formula; symmetry; system; theory; result
HgNiO2; R-3m; start: HSE06; G0W0 from HSE06; "G0W0 quasiparticle band gap with an HSE06 starting point 2.21 eV; minimum spin-conserving direct band gap (HSE06+G0W0) 2.48 eV; splitting between majority- and minority-spin conduction band edges in HSE06-based G0W0 0.00 eV; exchange splitting of the valence band maximum from G0W0 on top of HSE06 0.00 eV"
LiF; Fm-3m; -; diffusion Monte Carlo on cohesion (with LDA's fixed nodes, against r2SCAN); ΔE_coh (DMC − DFT) 0.05 eV atom⁻¹
Na2FePdF7; Imma, #74; -; r2SCAN+U; theoretical density 3.81 g/cm^3
La2AlWN5; P-1, #2; -; r²SCAN; E_form -1.40 eV atom⁻¹